CoCl$_2$(10$\bar{1}$4) surface, top Co atom (originally bonded to 5 Cl) carrying 1 py (py = pyridine), 1.49 nm^2 surface supercell by r²SCAN+rVV10 → Bader partial charge on the cobalt atom 1.25 e, combined Bader charge of the ligands 0.11 e, outward relaxation of the Co atom 0.34 Å, d$_{min}$(Co–surface) 2.38 Å, number of remaining Co–surface bonds 5
orthorhombic GeAsSe (No. 52), cobalt in an interstitial position ($\mathrm{Co_{i}}$) by r²SCAN+rVV10 → Q$_{Bader}$(Co), q = +2 0.83 e, Q$_{Bader}$(Co), q = +1 0.53 e, Q$_{Bader}$(Co), q = 0 0.25 e, Q$_{Bader}$(Co), q = -1 0.01 e
GaN, cobalt dopant on a gallium site ($\mathrm{Co_{Ga}}$) by DFT (r2SCAN) → Q$_{Bader}$(Co), q = +2 1.31 e, Q$_{Bader}$(Co), q = 0 1.35 e, Q$_{Bader}$(Co), q = -1 1.11 e
ZrO2 (Pca21), interstitial Co by DFT (r2SCAN) (remark: this charge state isn't settled) → Q$_{Bader}$(Co), q = +2 1.08 e